Computed values

At the DFT (r2SCAN) level, HfTi3C2As2 [P3m1] shows a formation enthalpy of -1.05 eV per atom.